- CaCoTeO6 (space group C2): r2SCAN+U and HSE06 (remark: signs depend on the cell's orientation) piezoelectric constant d14 -0.4 pC/N, piezoelectric constant d16 -5.1 pC/N, piezoelectric constant d21 -1.7 pC/N, piezoelectric constant d22 2.2 pC/N, piezoelectric constant d23 0.0 pC/N, piezoelectric constant d25 1.3 pC/N
- CdGaAsS (space group R3m, rhombohedral): r²SCAN (remark: signs depend on the cell's orientation) piezoelectric constant d15 1.5 pC/N, piezoelectric constant d22 -0.1 pC/N, piezoelectric constant d31 0.7 pC/N, piezoelectric constant d33 -1.4 pC/N